Task: estimate the GGA-PBE result for ordered Sn0.2Si0.8C (I-4m2) (biaxially strained by -0.75% in the (001) plane) (remark: doubtful).
Answer: ε∞ (isotropic average) 7.547 and directionally averaged long-wavelength refractive index 2.747

Q: What does GGA-PBEsol give for ordered Mg0.25Zn0.75O (P3m1) (+4.5% strain along [0001], no Poisson relaxation) (remark: doubtful)?
A: The ε∞ (isotropic average) is 4.696.

Q: What does GGA-PBEsol give for VAlO4 (P-421m) (remark: doubtful)?
A: The ε∞ (isotropic average) is 10.06 and the directionally averaged long-wavelength refractive index is 3.171.

Q: What does GGA-PBE give for AlAs (P = 6 GPa)?
A: The ε∞ (isotropic average) is 9.120.
Experimentally, AlAs (zincblende, F-43m) at ambient pressure has an electronic permittivity of 8.16.

Task: estimate the PBE+D3(BJ) result for InLiO2 (P4/nmm) (biaxially strained by -1.5% in the (001) plane) (remark: doubtful).
Answer: ε∞ (isotropic average) 4.617

Task: estimate the PBE+D4 result for AgI (F-43m) (+3% biaxial strain in the (001) plane) (remark: doubtful).
Answer: ε∞ (isotropic average) 5.066 and directionally averaged long-wavelength refractive index 2.251
As measured, unstrained AgI (sphalerite, F-43m) has a refractive index of 2.22 (at 589 nm). As measured, unstrained AgI (zincblende, F-43m) has an electronic permittivity of 4.9.

Task: estimate the GGA-PBEsol result for AlInO3 (I4/mcm) (remark: doubtful).
Answer: ε∞ (isotropic average) 5.274 and directionally averaged long-wavelength refractive index 2.296

Task: estimate the GGA-PBEsol result for spinel Y2CdS4 (Fd-3m) (-3% biaxial strain in the (001) plane) (remark: doubtful).
Answer: ε∞ (isotropic average) 6.586 and directionally averaged long-wavelength refractive index 2.566

Task: estimate the GGA-PBE result for Li3SrGaTe4 (P-43m) (remark: doubtful).
Answer: ε∞ (isotropic average) 6.123 and directionally averaged long-wavelength refractive index 2.474

Task: estimate the r²SCAN result for Al2Ga3InN6 (P-4m2) (biaxially strained by +3% in the (001) plane).
Answer: ε∞ (isotropic average) 5.673

Task: estimate the GGA-PBE result for SnScSe2I (I-4m2) (remark: doubtful).
Answer: ε∞ (isotropic average) 11.59 and directionally averaged long-wavelength refractive index 3.404

Q: What does GGA-PBE give for ZnTe (remark: doubtful)?
A: The ε∞ (isotropic average) is 9.014.
In experiments on it, the electronic permittivity is 7.28 (sphalerite).